Q: What does DFT-HSE06 give for a substitutional Ti impurity at the Zr site (TiZr) in monoclinic ZrO2 (charge -1, spin 1/2, about C1 symmetry, nucleus: Zr with 7 O at 2.06 to 2.29 Å, 3.43 Å from the atom with the most spin) (remark: hardly checked against measurements for such a metal; the isotropic part lacks core polarization)?
A: The axial ⁹¹Zr hyperfine coupling b (A∥ = a + 2b) is -0.29 MHz.